Q: What does DFT (PBEsol) give for SiP2O7 (P21/c)?
A: The shortest distance from Si to another atom is 1.751 Å.

Q: What does r2SCAN meta-GGA give for SiC (C2)?
A: The shortest distance from Si to another atom is 1.853 Å.